Computed values

| Compound | Symmetry | System | Functional | Remark | Result |
|---|---|---|---|---|---|
| orthorhombic NbPtPd₄ intermetallic | Cmmm, #65 | - | PBEsol | - | Debye temperature (elastic) 354.4 K |
| α′-Ag₃In (1 1 1) surface | - | 9.6-Å-thick slab | r²SCAN | - | vacuum work function 4.43 eV |
| trigonal cesium hexafluoroplatinate(IV) (Cs₂PtF₆) | P-3m1, #164 | (10-10)-oriented surface, 10.7-Å-thick slab | LDA | - | ionization energy 5.56 eV |
| cubic strontium ruthenium hydride Sr₂RuH₆ (1 1 1) surface | Fm-3m, #225 | 13.0-Å-thick slab | r²SCAN | - | ionization energy 3.39 eV |
| BaSrPdGa | R3m | (11-20) surface, 6.7 Å film | MVS | - | density of electronic states g(E) within roughly 0.2 eV on either side of the Fermi level 0.895 states/eV per atom |
| tetragonal Zn₅S₂SeTe₂ | I-4m2, #119 | - | HSE06 | - | lattice constant a 4.094 angstrom; unit-cell parameter c 28.64 angstrom; density 5.017 g/cc; mean nearest-neighbour distance 2.473 angstrom; closest atom–atom distance 2.401 angstrom |
| tetragonal RhPt₄ intermetallic | I4/m, #87 | - | r²SCAN | - | lattice constant a 6.199 angstrom; unit-cell parameter c 3.910 angstrom; density 19.52 g/cc; mean nearest-neighbour distance 2.760 angstrom; average nearest-neighbor distance around Rh (CN = 12) 2.766 angstrom |
| tetragonal MgAu₂Sn intermetallic | P4/mmm, #123 | - | r²SCAN | - | lattice constant a 3.602 angstrom; unit-cell parameter c 6.008 angstrom |
| cubic lanthanum scandium oxide La₃ScO | Pm-3m, #221 | - | LDA | - | density of electronic states g(E) within roughly 0.4 eV on either side of the Fermi level 0.965 states/eV per atom |
| tetragonal In₅AlP₄As₂ | P-4m2, #115 | Sn-on-In substitution (next to 4 As), site fraction 1/20 | LDA | doubtful: it includes the strain energy of another functional's geometry | energy of substitution 0.93 eV |
| La2CrO6 | C2/c | (001) surface, 8.0 Å film | HISS+SOC | - | ionization energy 6.48 eV |
| cubic HfZrRuCo intermetallic | F-43m, #216 | (1 1 0)-oriented surface, 4.5-Å-thick slab | r²SCAN | - | net spin moment 0.06 μB per atom |
| rhombohedral yttrium scandium oxide Y₃ScO₆ | R-3, #148 | P-on-O substitution (site 2 of 2), site fraction 1/24 | PBEsol | - | theoretical max. energy gap near EF 2.489 eV; theoretical highest occupied to lowest unoccupied eigenvalue gap 0.403 eV |
| wurtzite GaAs | P63mc | Bi substituting for As, 1 in 24 | PET-OMat-S (machine-learned potential) | - | energy of substitution 1.16 eV |
| trigonal Ti₄Nb₃Pt₂ intermetallic | P-3m1, #164 | - | LDA | doubtful: it includes the strain energy of another functional's geometry | formation energy from the elements -0.52 eV/atom |
| monoclinic Ga₅Al₃As₄Sb₄ | Cm, #8 | neutral As antisite on the Sb site (site 3 of 4), 32-atom supercell, elemental reference states | PBEsol | - | E_f -0.55 eV |